DFT results

Crystal, Theory, Remark, Enthalpy of bond dissociation at 298 K [kJ mol⁻¹]
gas-phase reaction YCp3(OH2) → YCp3 + H2O, r2SCAN-D4//PBE0-D3(BJ), not checked against measurements, 53.9